Computed values

An In atom (neighbours O at 2.04, 2.06, 2.18, 2.29 and 2.56 Å; nearest metal Zn at 3.03 Å; 2.84 Å from the defect) at an O vacancy holding one H (charge 0; as H on metal; the missing O was bonded to 3 In and 1 Ga; nearest metals Ga at 1.9 Å, In at 2.3 Å, In at 2.5 Å, In at 2.8 Å and In at 2.9 Å) in amorphous InGaZnO4 with a low mass density of 5.53 g cm⁻³ was studied in r²SCAN (remark: not checked against measurements; a learned potential made the glass; this method's Ga and In couplings were 30 to 70% too small in two measured radicals; the isotropic part lacks core polarization; this form is never the stable one in HSE06), where its Fermi contact term for ¹¹⁵In equals 48.7 MHz, its smallest-magnitude principal value of the ¹¹⁵In hyperfine tensor equals 38.5 MHz, its ¹¹⁵In hyperfine interaction along the principal axis of second-strongest coupling equals 41.6 MHz and its strongest principal hyperfine coupling to the indium-115 nucleus equals 65.9 MHz.